First-principles data

crystal; space group; case; method; remark; result
TiIrRhIn; I-4m2; Mo substituting for Ti, 1 in 8; DFT-PBEsol; doubtful; net spin moment of the cell 0.779 μB
cubic NiMg6O8; Fm-3m; neutral point defect v_{Mg}, 30 atoms/cell; MS0; -; "net spin moment of the cell 2 μB; largest spin moment on one atom 0.332 μB"
tetragonal CoK5SeO2; P4/mmm; neutral point defect v_{Se}, 36 atoms/cell; EV93; -; "net spin moment of the cell 8 μB; largest spin moment on one atom 1.820 μB"
rhombohedral FeLa2LiO6; R-3; point defect Ca_{La}, 1-in-8 replacement; DFT-r2SCAN; not the ground state; "net spin moment of the cell 13 μB; largest spin moment on one atom 2.421 μB"
trigonal Ge3Si; P3m1; point defect P_{Si} (site 1 of 4), 1-in-12 replacement; DFT-HSE06; doubtful; net spin moment of the cell 1 μB
hexagonal perovskite Nb4Ba5O15; -; point defect Mn_{Nb} (3-fold site), 1-in-4 replacement; DFT-PBEsol; -; "net spin moment of the cell 2 μB; largest spin moment on one atom 1.566 μB"
Zr3GeO8; Fmm2; H substituting for O (4-fold site), 1 in 16; optB88-vdW; -; "net spin moment of the cell 1 μB; largest spin moment on one atom 0.236 μB"
CdRhF6; R-3; neutral O interstitial, 32-atom cell; r2SCAN+D3(BJ); -; "net spin moment of the cell 4 μB; largest spin moment on one atom 0.638 μB"
trigonal MnYCsBr6; P312; point defect K_{Cs}, 1-in-6 replacement; r2SCAN+rVV10; -; "net spin moment of the cell 30 μB; largest spin moment on one atom 4.602 μB"
Rb2KTeH; P4/mmm; neutral H vacancy, 40-atom cell; DFT-r2SCAN; -; "net spin moment of the cell 1 μB; largest spin moment on one atom 0.023 μB"
cubic GaP; -; gallium-site vanadium, 1-in-27 replacement; HSE06+SOC; -; "net spin moment of the cell 2 μB; largest spin moment on one atom 1.905 μB; largest orbital moment on one atom, in size 0.032 μB"
orthorhombic Al4P3As; Pmm2; neutral point defect v_{As}, 32 atoms/cell; rVV10; -; "net spin moment of the cell 0.951 μB; largest spin moment on one atom 0.043 μB"
rhombohedral MnCdBr4; R-3m; neutral point defect H_{i}, 24 atoms/cell; DFT (LDA); -; "net spin moment of the cell 19 μB; largest spin moment on one atom 4.334 μB"
monoclinic GaCsSe2; C2/c; neutral point defect v_{Ga}, 32 atoms/cell; Hartree-Fock; -; "net spin moment of the cell 1 μB; largest spin moment on one atom 0.352 μB"
trigonal Ba2H3Br; P-3m1; point defect O_{H} (12-fold site), 3.7% O doping; DFT-PBEsol; doubtful; "net spin moment of the cell 0.500 μB; largest spin moment on one atom 0.047 μB"
Cr5S8; C2/m; Se substituting for S (site 2 of 3), 1 in 16; HISS; not the ground state; "net spin moment of the cell 28 μB; largest spin moment on one atom 3.048 μB"
orthorhombic SrS3; Aea2; point defect Lu_{Sr}, 25% Lu doping; DFT-PBEsol; doubtful: the moment doesn't fit the electron count, so bands are partly filled on this k-mesh; "net spin moment of the cell 0.749 μB; largest spin moment on one atom 0.165 μB"
chalcopyrite CdSiAs2; -; point defect Ge_{As}, 1-in-16 replacement; WC; -; "net spin moment of the cell 0.925 μB; largest spin moment on one atom 0.098 μB"
cubic Ni4IrNb; F-43m; neutral point defect v_{Ni}, 24 atoms/cell; rVV10; doubtful; net spin moment of the cell 2.18 μB
cubic SnHgSrBa; F-43m; neutral point defect Ba_{Hg}, 32 atoms/cell; DFT-r2SCAN; doubtful: the moment doesn't fit the electron count, so bands are partly filled on this k-mesh; "net spin moment of the cell 0.554 μB; largest spin moment on one atom 0.063 μB"
rhombohedral CrKS2; R3m; neutral point defect O_{i}, 28 atoms/cell; optB88-vdW+U; -; "net spin moment of the cell 21 μB; largest spin moment on one atom 3.152 μB"
tetragonal NiTiBaP2; I-4m2; point defect Al_{Ni}, 1-in-5 replacement; PBEsol+U; doubtful; "net spin moment of the cell 0.395 μB; largest spin moment on one atom 0.049 μB"
powellite (MoCaO4); -; point defect Cu_{Ca}, 1-in-4 replacement; DFT-r2SCAN; -; "net spin moment of the cell 1 μB; largest spin moment on one atom 0.690 μB"
monoclinic Al2Ga3In3N8; Pm; neutral point defect v_{N} (site 8 of 8), 32 atoms/cell; r2SCAN+D3(BJ)-ATM; doubtful; "net spin moment of the cell 0.250 μB; largest spin moment on one atom 0.019 μB"
Ga6Al2As7Sb; Pmm2; neutral Al vacancy, 32-atom cell; mBEEF; doubtful: the moment doesn't fit the electron count, so bands are partly filled on this k-mesh; "net spin moment of the cell 1.889 μB; largest spin moment on one atom 0.188 μB"
MnCu2In; Fm-3m; Ti substituting for Mn, 1 in 8; DFT-r2SCAN; doubtful; net spin moment of the cell 29.23 μB
triclinic W2CuCaO8; P-1; point defect F_{O} (site 4 of 4), 1-in-32 replacement; DFT-PBEsol; -; "net spin moment of the cell 3 μB; largest spin moment on one atom 0.489 μB"
akimotoite (MgSiO3); R-3; Hf substituting for Mg, 1 in 14; AM05; -; net spin moment of the cell 1.999 μB
monoclinic V2Al2O7; C2/c; neutral point defect Va_{V}, 44 atoms/cell; DFT-PBEsol; -; "net spin moment of the cell 3 μB; largest spin moment on one atom 0.615 μB"
monoclinic MnGeO3; C2/c; point defect Ga_{Ge}, 1-in-8 replacement; r2SCAN+rVV10; not the ground state; "net spin moment of the cell 39 μB; largest spin moment on one atom 4.349 μB"
rhombohedral LaRbS2; R-3m; neutral point defect v_{Rb}, 28 atoms/cell; DFT-r2SCAN; doubtful: the moment doesn't fit the electron count, so bands are partly filled on this k-mesh; "net spin moment of the cell 0.836 μB; largest spin moment on one atom 0.056 μB"
Ga2Al5N7; Imm2; O substituting for N (site 2 of 4), 7.14% O; TASK; -; "net spin moment of the cell 1 μB; largest spin moment on one atom 0.033 μB"